Calculations on a cluster of 4 Au atoms on a 1L h-BN sheet (lowest form found, unreacted with the surface) with rev-vdW-DF2 (remark: the same calculation in r2SCAN+rVV10 missed its lab check) yield a binding energy per atom against isolated adatoms (positive if bound) of 1.50 eV, an energy to detach one atom as an isolated adatom of 2.46 eV, an energy per atom relative to the bulk metal of 1.49 eV, a binding energy per atom against free atoms (positive if bound) of 1.88 eV and an energy to split into adsorbed clusters of 2 and 2 atoms of 0.92 eV.